Q: What does BEEF-vdW, on RPBE's structures give for an orthorhombic Ag₃Sn(001) slab?
A: The adsorption energy of S by BEEF-vdW is -0.31 eV.